Task: estimate the PBEsol on rescaled r2SCAN geometries (VASP) result for helium interstitial at an intrinsic-type stacking fault with (111) fault plane in aluminum antimonide (AlSb) [F-43m] (charge 0) (remark: not checked against measurements).
Answer: ΔE_seg, most favourable site in the fault, negative values favouring segregation -0.111 eV

Task: estimate the RPBE on r2SCAN geometries result for Co_Ru at the (111) CTB in ruthenium metal (Ru) [Fm-3m] (remark: not checked against measurements; this method finds another magnetic state).
Answer: segregation energy at the site closest to the fault plane (negative = bound) 0.017 eV and ΔE_seg (most favorable site near the fault, negative = segregation favored) -0.027 eV

Task: estimate the PBEsol on r2SCAN geometries result for Mn substituting for Ru at the unstable stacking fault for [001] slip on the (110) plane of ruthenium aluminide (RuAl) [Pm-3m] (remark: not checked against measurements; the straight path's top, though a path that relaxes sideways is lower).
Answer: segregation energy at the site closest to the fault plane (negative = bound) 0.091 eV and ΔE_seg (most favorable site near the fault, negative = segregation favored) -0.070 eV

Q: What does PBEsol on r2SCAN geometries give for Cd_W at the (112) CTB in tungsten (W) [Im-3m] (remark: not checked against measurements)?
A: The segregation energy at the site closest to the fault plane (negative = bound) is -0.139 eV and the ΔE_seg (most favorable site near the fault, negative = segregation favored) is -0.394 eV.

Task: estimate the rev-vdW-DF2 result for Ti in place of one Si atom 2.1 Å below the Sc-terminated ScSi(010) surface (axes c < a < b, Ti relaxes off the site) (remark: this method missed its lab check on pure metals; a host atom moved far off its site; reference state: run without spin, though it may be magnetic).
Answer: segregation energy ΔE_seg referenced to a like site 5.4 Å beneath the surface (negative values favour this site) -0.17 eV

Q: What does r2SCAN give for bromine on an oxygen site at an I2-type (0001) stacking fault in zinc(II) oxide (ZnO) [P63mc] (charge +1) (remark: not checked against measurements)?
A: The dopant segregation energy at the site closest to the fault plane, taken from the side of the polar fault with the lower dopant energy, negative values meaning segregation is favored is -0.028 eV and the dopant segregation energy at the most favorable site near the fault, taken from the side of the polar fault with the lower dopant energy, negative values meaning segregation is favored is -0.039 eV.

Task: estimate the HSE06 on r2SCAN geometries result for Se on Te's site at the intrinsic stacking fault on (111) in CdTe [F-43m] (charge 0) (remark: not checked against measurements).
Answer: segregation energy at the site closest to the fault plane (negative = bound) -0.001 eV and ΔE_seg (most favorable site near the fault, negative = segregation favored) -0.002 eV

Q: What does HSE06 on r2SCAN geometries (VASP) give for Sb on As's site at the antiphase boundary on (110) in GaAs [F-43m] (after sliding sideways from the ideal structure, charge 0) (remark: not checked against measurements; the reference site may not be converged)?
A: The segregation energy at the site closest to the fault plane (negative = bound) is -0.200 eV.

Task: estimate the PBEsol on r2SCAN geometries result for interstitial B at the coherent twin boundary on (111) in Ir [Fm-3m] (remark: not checked against measurements).
Answer: ΔE_seg, most favourable site in the fault, negative values favouring segregation 0.224 eV and ΔE_seg (most favorable site near the fault, negative = segregation favored) 0.046 eV

Q: What does r2SCAN (VASP) give for the P vacancy at the (111) coherent twin boundary in indium(III) phosphide (InP) [F-43m] (a rotation twin, charge +1) (remark: not checked against measurements; uncertain by about 0.005 eV from the potential step across the fault)?
A: The dopant segregation energy at the site closest to the fault plane, taken from the side of the polar fault with the lower dopant energy, negative values meaning segregation is favored is -0.020 eV.

Task: estimate the r2SCAN result for La_Rh at the (111) CTB in rhodium metal (Rh) [Fm-3m] (remark: not checked against measurements).
Answer: segregation energy at the site closest to the fault plane (negative = bound) -0.047 eV and ΔE_seg (most favorable site near the fault, negative = segregation favored) -0.155 eV

Q: What does RPBE on rescaled r2SCAN geometries (VASP) give for boron interstitial at an intrinsic-type stacking fault with (111) fault plane in elemental silver (Ag) [Fm-3m] (remark: not checked against measurements)?
A: The ΔE_seg, most favourable site in the fault, negative values favouring segregation is -0.098 eV.

Task: estimate the r2SCAN (VASP) result for sodium interstitial at an intrinsic-type stacking fault with (111) fault plane in aluminium phosphide (AlP) [F-43m] (charge +1) (remark: not checked against measurements; uncertain by about 0.005 eV from the potential step across the fault).
Answer: minimum segregation energy over sites in the planar fault, for the side of the polar fault on which the defect has the lower energy, negative if bound to the fault -0.610 eV

Q: What does r2SCAN give for Au-site Zr at the energy barrier top for 1/6[11-2] shear on (111) in gold (Au) [Fm-3m] (remark: not checked against measurements)?
A: The segregation energy at the site closest to the fault plane (negative = bound) is 0.048 eV, the ΔE_seg (most favorable site near the fault, negative = segregation favored) is -0.003 eV and the Δγ per 1% of sites (dilute random solution estimate) is 3.8 mJ/m².

Task: estimate the r2SCAN result for germanium on an indium site at an antiphase domain boundary lying on (110) in indium(III) arsenide (InAs) [F-43m] (after sliding sideways from the ideal structure, charge +1) (remark: not checked against measurements; the reference site may not be converged).
Answer: segregation energy at the site closest to the fault plane (negative = bound) -0.402 eV

Q: What does HSE06 on r2SCAN geometries (VASP) give for lithium interstitial at an intrinsic-type stacking fault with (111) fault plane in silicon (Si) [Fd-3m] (charge +1) (remark: not checked against measurements)?
A: The ΔE_seg, most favourable site in the fault, negative values favouring segregation is -0.129 eV.